Calculated properties

* monoclinic HfO2 (P21/c), W_Hf-Mg_Hf, charge +1, spin 1/2, about C1 symmetry, nucleus: W with 7 O at 1.80 to 2.24 Å, part of the defect, 3.7 Å from the atom with the most spin: PBEsol on HSE06 geometries (remark: transition-metal guests' couplings missed their lab check; this charge is never the stable one; the isotropic part lacks core polarization) axial ¹⁸³W hyperfine coupling b (A∥ = a + 2b) -0.01 MHz